DFT results

Compound, Case, Method, Remark, Ga 1s XPS binding energy shift (initial-state approximation) referenced to the mean of all Ga sites in the defect-free film [eV], "Initial-state contribution to the Ga 1s binding energy shift, referenced to the same atom with no defect present [eV]"
amorphous InGaZnO4 of low density (4.75 g/cm³), "Ga atom (bonded to 4 O; 2.75 Å from the defect) at an O vacancy (charge +2; the missing O was bonded to 1 In, 1 Ga and 1 Zn; nearest metals In at 2.3 Å, Zn at 2.4 Å, Ga at 2.7 Å, Zn at 2.9 Å and Zn at 3.5 Å)", r²SCAN, "not checked against measurements; a learned potential made the glass; includes a lasting rearrangement of the glass; without the cell's charged background, about 0.2 eV higher per unit of positive charge; with the core hole its sign may differ", 0.59, 0.55